We ran DD-PBE0 on HSE06 geometries on a strontium–oxygen divacancy (V_{Sr}–V_{O}) in tetragonal SrTiO₃ (charge +1, spin 1/2, on the O site with 4 Sr and 2 Ti at a mean 2.49 Å, about C1 symmetry, nucleus: Sr with 12 O at 2.64 to 2.96 Å, 2.94 Å from the atom with the most spin) (remark: this charge is never the stable one; some of the distortion may be the host's own) and found that its electric quadrupole coupling constant of strontium-87 is -19.0 MHz and its spin-up minus spin-down electron count in the atom's Voronoi cell is -0.003 electrons.